Compound; Case; Method; Remark; Result
the aqueous cleavage of the Ge-Ge bond of Ge(OH)-Ge at a corner of a ten-atom cage cut from germanium and capped with H, as on a (111) face (a cluster model of germanium) by OH⁻; 3 further explicit waters, etchant at 1 mol/L, direct path with no adduct; ωB97M-V/SMD//B3LYP-D4; this method missed its lab check; "electronic energy of the entrance-channel complex relative to the separated-reactant asymptote -56.3 kJ/mol; relative electronic energy of the bond-cleaved intermediate with a new group on the central atom (separated reactants as zero) -14.9 kJ/mol; electronic energy of the second transition state (hydrogen transfer) with respect to the isolated reactants 42.0 kJ/mol; electronic energy of the post-reaction complex with respect to the separated reactants -30.3 kJ/mol"
single Zr adatom on 1L-MoTe2; -; r²SCAN+rVV10; this method missed its lab check on metal adatoms; adsorption energy relative to the free atom (negative = bound) -2.239 eV